monoclinic Cd2Zn4S2Te3Se (C2, monoclinic)
functional: hybrid DFT (HSE06)
energy of mixing ΔE_mix (reference states: CdZn2STe2 and CdZn2SSe2, both in space group C222): 8.421 meV/atom

monoclinic Cd2Zn4S2TeSe3 (C2, monoclinic)
functional: r2SCAN+SOC
remark: doubtful: it includes the strain energy of another functional's geometry
energy of mixing ΔE_mix (reference states: CdZn2STe2 and CdZn2SSe2, both in space group C222): 9.412 meV/atom